First-principles data

Formula  Space group  System  Theory  Remark  Result
Zr2N2O  Cm  -  MACE-MPA-0+D3(BJ) (machine-learned potential)  -  formation energy per atom -2.17 eV per atom
LaCo2Ge  No. 166  (11-20) facet, film thickness 4.0 Å  r²SCAN  -  theoretical bandgap energy 0.00 eV
ordered Bi2Se0.5Te2.5  No. 6  two-dimensional (2D) nanosheet, 2-layer  PBE0@PBE  -  theoretical bandgap energy 1.40 eV
chalcopyrite MgSiAs2  -  (110) facet, film thickness 8.4 Å  PBEsol  -  surface energy 0.71 J/m2
CdSb  No. 61  (010) facet, film thickness 8.3 Å  PBEsol  -  electron affinity χ 3.91 eV
Ge4BiSb3Te10  No. 6  -  PBEsol  doubtful: the k-mesh, or the interpolation on it, may be too coarse  mean atomic volume 30.6 Å³/atom
ilmenite-type ZnGeO3  R-3  In substituting for Ge, 1 in 8  MACE-MPA-0 (machine-learned potential)  -  substitution energy E_sub 1.76 eV
SnGeSeTe  No. 160  -  PBEsol  -  formation energy per atom -0.26 eV per atom
InSbTe3  No. 160  -  PBE+D3(BJ)  -  mean atomic volume 30.5 Å³/atom
antifluorite Li2S  No. 225  (110) facet, film thickness 6.0 Å  RPBE  doubtful: it includes the strain energy of another functional's geometry  surface energy 0.54 J/m2
Fe3Ge  No. 194  (0001) facet, film thickness 8.1 Å  LDA  -  net magnetic moment μ 1.23 μ_B/atom
Mo2N  No. 166  (10-11) facet, film thickness 4.9 Å  PET-OMat-S (machine-learned potential)  -  surface energy 1.96 J/m2
IrCuAl2  No. 67  (110) facet, film thickness 6.5 Å  PBE  -  surface energy 1.60 J/m2
InAlSb2  P3m1  (11-20) surface, 8.9 Å film  HSE06@PBE  -  electron affinity χ 3.66 eV
Li3LaAg4  No. 229  -  PW91  doubtful: the cell and its end members may not have kept one structure  alloy formation enthalpy from the Pm-3m parent compounds LiAg and LaAg 166.2 meV atom⁻¹
NbRh  No. 123  zirconium-for-niobium substitution (Zr_Nb), 1 out of 16  LDA  -  density of electronic states g(E) within roughly 0.4 eV on either side of the Fermi level 0.870 states/eV per atom